CoPt5Ni6 in Immm, (001) surface, 11.2 Å film; r2SCAN; computed energy gap 0.0 eV
Bi3GaO6 in P21/c, (001) surface, 16.2 Å film; HISS+SOC; computed energy gap 3.1 eV
CeIrGe3 in I4mm; PBEsol; computed energy gap 0.0 eV [expt.: band gap = 0 eV (BaNiSn3 type, a metal, no gap)]
Li$_{2}$SnF$_{6}$ in No. 150; PBEsol; computed energy gap 5.4 eV
(010) Ti$_{5}$FeN$_{6}$ surface in No. 12, film 13.4 angstroms in thickness; r2SCAN (remark: not the ground state); computed energy gap 0.0 eV
(110) InSn$_{3}$Se$_{4}$ surface in No. 123, film 8.9 angstroms in thickness; HSE03; computed energy gap 0.0 eV
(0001) Pd$_{2}$Sn$_{3}$ surface in No. 194, film 13.0 angstroms in thickness; HISS; computed energy gap 0.0 eV
RbKNaLiTe$_{2}$ in No. 25; TASK; computed energy gap 4.8 eV
(100) ZrIrAs surface in No. 44, film 8.3 angstroms in thickness; r²SCAN+rVV10; computed energy gap 0.0 eV
MnV5B8 in C2; HSE06; computed energy gap 0.0 eV
(110) Y$_{2}$ZrSb$_{3}$ surface in No. 139, film 12.0 angstroms in thickness; HSE06; computed energy gap 0.0 eV
MoCr in No. 65; TASK; computed energy gap 0.0 eV